Calculated properties

| Crystal | Space group | System | Theory | Remark | Result |
|---|---|---|---|---|---|
| MoRu3Ti4 | P4/mmm, tetragonal | titanium-site niobium (next to 8 Ru), 1 in 16 | r²SCAN | - | substitutional energy 0.78 eV |
| GeSi7 | C2/m, monoclinic | neutral native silicon interstitial, 48-atom cell | PBEsol | - | largest displacement magnitude among host-lattice atoms 0.222 Å |
| AlGa2Ni3 | P-3m1, trigonal | (10-10) facet, 10.5 Å film | HSE06 | - | mean density of states in a window of roughly ±0.2 eV centred on E_F 0.340 states/eV per atom |
| RhY3 | Pnma, orthorhombic | - | r²SCAN | - | E_f -0.55 eV/atom |
| OSSb2Se | C2/m, monoclinic | two-dimensional crystal, 1 layer | r2SCAN+D3(BJ) | - | E_f -0.59 eV/atom |
| SrTcO3 | C2/m | - | PBEsol | - | polycrystalline transverse sound velocity 2.775 km s⁻¹; Debye temperature Θ_D from the average sound velocity 376.9 K |
| GeLaPt2 | Pnma, orthorhombic | (001) facet, 8.8 Å film | r2SCAN+SOC | doubtful: it includes the strain energy of another functional's geometry | surface energy per unit area 1.21 J m-2 |
| Sc2Mn2Ga2C | C2/m | (100) surface, 8.7 Å film | r²SCAN | - | average distance from each atom to its closest neighbor 2.194 Å; z_max − z_min of the slab's atomic positions 8.122 Å; shortest nearest-neighbor distance 1.904 Å |
| B4Mo3V3 | C2, monoclinic | vanadium-site manganese (12-fold site), 1 in 9 | r²SCAN | - | mean density of states in a window of roughly ±0.4 eV centred on E_F 0.393 states/eV per atom; DOS spin polarization near E_F 3.38 %; total magnetic moment per cell 3.433 μ_B; largest atomic spin magnetic moment 2.936 μ_B |
| As6MoTaW2 | Cm, monoclinic | neutral tungsten vacancy defect (8-fold site), 30-atom cell, from the pure elements | r²SCAN | - | energy of formation 2.12 eV |
| GaMg2O8Sc3 | Cm, monoclinic | oxygen-site nitrogen (site 5 of 8), 1 in 16 | r²SCAN | - | unit cell dimension a 17.14 Å; unit-cell parameter b 3.335 Å; unit-cell parameter c 5.809 Å; ⟨d_NN⟩ (dopant site, 4-fold coordination) 2.174 Å; ΔV_atom/V_atom 0.851 % |
| Al3N4Sc | P-43m, cubic | - | HSE06 | - | calculated band-gap energy 4.47 eV |
| Zr2S3Se | Pmn21 | sheet, 4 layers | r2SCAN+D3(BJ) | doubtful | EA 5.46 eV |
| SrMnF5 | C2/c | O substituting for F (site 1 of 3), 1 in 20 | PBEsol | not the ground state; doubtful | calculated largest energy gap near the Fermi level 0.333 eV |
| Ag2InGaSe2Te2 | C2 | (100) surface, 6.2 Å film | HSE06 | doubtful: the cells may differ in a second way, such as a distortion that only some of them made, so their differences needn't come from the stated change | calculated band-gap energy 1.60 eV |
| RhNbO4 | - | (001) film, about 13 Å thick (on the ordered crystal's own axes), with Se for the outermost O | HISS+SOC | - | ionization potential (IP) 6.30 eV |
| AuCu2S4Si | I-42m, tetragonal | (100) facet, 10.7 Å film | HSE06 | - | workfunction 6.55 eV |
| CoFeNi3 | Cm, monoclinic | - | r²SCAN | - | mean atomic volume 10.8 Å3/atom |
| Co4HfV | F-43m, cubic | hafnium-site zirconium, 1 in 4 | HSE06 | doubtful: it includes the strain energy of another functional's geometry | substitutional energy 0.05 eV |
| BrN3Pb | Pnma, orthorhombic | (010) facet, 4.2 Å film | HSE06 | - | ionization potential (IP) 6.90 eV |
| Ca2Cl2CuO2 | I4/mmm, tetragonal | (100) facet, 7.6 Å film | PBEsol | - | mean density of states in a window of roughly ±0.2 eV centred on E_F 0.369 states/eV per atom |
| Ag2CrPd9 | P4/mmm, tetragonal | - | HISS | not the ground state | mean density of states in a window of roughly ±0.4 eV centred on E_F 0.504 states/eV per atom; DOS spin polarization near E_F -12.37 %; largest atomic spin magnetic moment 3.654 μ_B |
| CoGeMnTi | F-43m, cubic | neutral antisite manganese on the germanium sublattice, 32-atom cell | PBEsol | doubtful | calculated gap between the highest occupied and lowest unoccupied levels 0.000 eV |
| PtSiTi | Pnma, orthorhombic | titanium-site zirconium, 1 in 8 | GAM | - | calculated gap between the highest occupied and lowest unoccupied levels 0.000 eV |